Computed values

P on Si's site near the interface of nitrided SiO2 on 4H-SiC(11-20), 2.2 Å into the 4H-SiC from interface 1 by TASK (remark: one site in one model; shallow levels aren't counted) => energetically favoured defect charge q throughout the energy gap of 4H-SiC 1 e